First-principles data

Crystal  Symmetry  Method  Remark  Result
Zn3BeTe4  I-42m  r2SCAN meta-GGA  -  theoretical density 5.51 g/cm^3; cohesive energy (E_coh) 2.70 eV/atom
aluminate sodalite Ca4Al6O12Te(1 1 1) surface  -  r2SCAN meta-GGA  may be polar  surface formation energy 1.41 J/m2
Na4Mg(SCN)6  P-31c  diffusion Monte Carlo on cohesion (with LDA's fixed nodes)  -  DMC atomization energy per atom 4.61 eV/atom
γ-CoV2O6  P-1  HSE06 hybrid DFT  -  calculated minimum direct band gap 3.02 eV; theoretical density 4.21 g/cm^3; energy relative to competing phases 38 meV per atom
KSc2F7  Cmmm  r2SCAN meta-GGA  -  theoretical density 3.11 g/cm^3; energy relative to competing phases -23 meV per atom; cohesive energy (E_coh) 5.57 eV/atom
NaBaAs3O9·3H2O  P-1  r2SCAN0  -  calculated minimum direct band gap 7.00 eV; theoretical density 3.26 g/cm^3; energy relative to competing phases 32 meV per atom
Pt3In4  R-3m  the RPA on formation and cohesion (on r2SCAN's orbitals)  from fcc In  E_f (RPA) -0.495 eV/atom
Sc4AsS3  R-3m  r2SCAN+rVV10  -  theoretical density 4.00 g/cm^3; energy relative to competing phases 14 meV per atom; cohesive energy (E_coh) 5.67 eV/atom; density of states at the Fermi level 0.45 per eV per atom